First-principles data

## (XeF2)(IF5) (I4/m)
r2SCAN+rVV10 results
average QTAIM atomic volume of Xe: 32.1 Å3
average QTAIM atomic volume of I: 12.6 Å3
average QTAIM atomic volume of F: 14.7 Å3